Computed values

## CH3C(CH)O(ads) → CH3CCH(ads) + O(ads) on RhAl(110) with mixed Al/Rh termination
rev-vdW-DF2 results
C-O distance in the transition state (breaking bond): 1.94 Å
magnitude of the transition state's imaginary frequency (rigid slab): 396 cm-1
net Bader charge on the adsorbate in the transition state: -1.57 e
zero-point correction to the forward barrier: -0.09 eV

## splitting of COOH* into CO* + OH* on the mixed aluminum/iridium-terminated IrAl(110) surface
rev-vdW-DF2 results
C-O distance in the transition state (breaking bond): 1.57 Å
magnitude of the transition state's imaginary frequency (rigid slab): 151 cm-1
net Bader charge on the adsorbate in the transition state: -0.75 e
zero-point correction to the forward barrier: -0.07 eV

## elementary step CH2CO* + * → CH2C* + O* on Ir(211)
rev-vdW-DF2 results
C-O distance in the transition state (breaking bond): 1.83 Å
magnitude of the transition state's imaginary frequency (rigid slab): 463 cm-1
net Bader charge on the adsorbate in the transition state: -0.86 e
zero-point correction to the forward barrier: -0.01 eV

## elementary step HCHO* + * → CH2* + O* on Rh(111)
rev-vdW-DF2 results
C-O distance in the transition state (breaking bond): 2.04 Å
magnitude of the transition state's imaginary frequency (rigid slab): 441 cm-1
net Bader charge on the adsorbate in the transition state: -0.66 e
zero-point correction to the forward barrier: -0.08 eV

## CO* → C* + O* on Co/Si-terminated CoSi(100)
rev-vdW-DF2 results
C-O distance in the transition state (breaking bond): 1.86 Å
magnitude of the transition state's imaginary frequency (rigid slab): 394 cm-1
net Bader charge on the adsorbate in the transition state: -1.78 e
zero-point correction to the forward barrier: -0.08 eV

## the reaction CH2C(O)O* → CH2CO* + O* on Cu(111)
rev-vdW-DF2 results
C-O distance in the transition state (breaking bond): 2.27 Å
magnitude of the transition state's imaginary frequency (rigid slab): 150 cm-1
net Bader charge on the adsorbate in the transition state: -0.90 e
zero-point correction to the forward barrier: -0.07 eV

## elementary step HCO* + * → CH* + O* on Ru(10-11)
rev-vdW-DF2 results
C-O distance in the transition state (breaking bond): 1.90 Å
magnitude of the transition state's imaginary frequency (rigid slab): 491 cm-1
net Bader charge on the adsorbate in the transition state: -0.98 e
zero-point correction to the forward barrier: -0.04 eV

## acetylacetonate dissociation into CH3CCHC(CH3)O and O on the Al/Ni-terminated (110) surface of NiAl, acac: acetylacetonate
rev-vdW-DF2 results
C-O distance in the transition state (breaking bond): 2.04 Å
magnitude of the transition state's imaginary frequency (rigid slab): 286 cm-1
net Bader charge on the adsorbate in the transition state: -2.27 e
zero-point correction to the forward barrier: -0.08 eV

## elementary step CH2C(O)CHCCH* + * → CH2CCHCCH* + O* on Mo(110)
rev-vdW-DF2 results
C-O distance in the transition state (breaking bond): 1.74 Å
magnitude of the transition state's imaginary frequency (rigid slab): 538 cm-1
net Bader charge on the adsorbate in the transition state: -2.40 e
zero-point correction to the forward barrier: -0.10 eV

## bond scission of adsorbed COOH that gives CO* and OH* on Si-terminated C54-type TiSi2(111)
rev-vdW-DF2 results
C-O distance in the transition state (breaking bond): 1.83 Å
magnitude of the transition state's imaginary frequency (rigid slab): 283 cm-1
net Bader charge on the adsorbate in the transition state: -0.90 e
zero-point correction to the forward barrier: -0.09 eV

## the reaction HCHO* → CH2* + O* on Si-terminated CoSi2(111) precovered with 16.1 Si per nm², 1.12 nm² cell
rev-vdW-DF2 results
C-O distance in the transition state (breaking bond): 2.58 Å
magnitude of the transition state's imaginary frequency (rigid slab): 90 cm-1
net Bader charge on the adsorbate in the transition state: -1.97 e
zero-point correction to the forward barrier: -0.11 eV

## HCHO* → CH2* + O* on the Al-terminated Al3Ta(110) surface
rev-vdW-DF2 results
C-O distance in the transition state (breaking bond): 1.98 Å
magnitude of the transition state's imaginary frequency (rigid slab): 358 cm-1
net Bader charge on the adsorbate in the transition state: -1.87 e
zero-point correction to the forward barrier: -0.06 eV

## splitting of surface-bound CH3C(O)2CHC(CH3)O into surface-bound acac and one O adatom on the (0001) face of cobalt, acac: acetylacetonate
rev-vdW-DF2 results
C-O distance in the transition state (breaking bond): 1.76 Å
magnitude of the transition state's imaginary frequency (rigid slab): 318 cm-1
net Bader charge on the adsorbate in the transition state: -1.80 e
zero-point correction to the forward barrier: -0.02 eV

## elementary step HCO* + * → CH* + O* on tetragonal MoSi2(112) with Si termination
rev-vdW-DF2 results
C-O distance in the transition state (breaking bond): 2.09 Å
magnitude of the transition state's imaginary frequency (rigid slab): 291 cm-1
net Bader charge on the adsorbate in the transition state: -2.27 e
zero-point correction to the forward barrier: -0.05 eV

## reaction CO* → C* + O* on Ni/Si-terminated NiSi(111) precovered with 13.0 Si per nm², 1.16 nm² cell
rev-vdW-DF2 results
remark: the surface itself rearranges
C-O distance in the transition state (breaking bond): 1.72 Å
magnitude of the transition state's imaginary frequency (rigid slab): 218 cm-1
net Bader charge on the adsorbate in the transition state: -2.99 e
zero-point correction to the forward barrier: -0.04 eV

## reaction CO* → C* + O* on Si-terminated MnP-type RhSi(011) (axes b < a < c)
rev-vdW-DF2 results
remark: a much lower path may exist
C-O distance in the transition state (breaking bond): 2.26 Å
magnitude of the transition state's imaginary frequency (rigid slab): 147 cm-1
net Bader charge on the adsorbate in the transition state: -2.42 e
zero-point correction to the forward barrier: -0.05 eV